Q: What does HSEsol give for V2MoGe2 [P4/mbm] (-1% biaxial strain in the (110) plane)?
A: The calculated energy band gap is 0.00 eV.

Task: estimate the r2SCAN+rVV10 result for monoclinic Y₃CoC₄ [C2/m].
Answer: calculated energy band gap 0.00 eV